[PBEsol on HSE06 geometries] MgO (Fm-3m), Sc on Mg's site next to a vacancy of Mg, charge +2, spin 3/2, about C2v symmetry, nucleus: Mg with 6 O at 2.03 to 2.20 Å, 4.78 Å from the atom with the most spin, mean of 2 alike (remark: the isotropic part lacks core polarization): A_iso(²⁵Mg) = 0.83 MHz, anisotropic ²⁵Mg hyperfine coupling constant b (A∥ = a + 2b) = -0.17 MHz
[PBEsol on HSE06 geometries] monoclinic Ga2O3, (Mg_Ga–Mg_Ga) defect complex, charge 0, spin 1, on the Ga site with 4 O at a mean 1.84 Å and the Ga site with 6 O at a mean 2.00 Å, about C1 symmetry, nucleus: Mg with 4 O at 1.87 to 1.99 Å, part of the defect, 1.97 Å from the atom with the most spin (remark: the isotropic part lacks core polarization): A_iso(²⁵Mg) = 2.50 MHz, anisotropic ²⁵Mg hyperfine coupling constant b (A∥ = a + 2b) = 0.09 MHz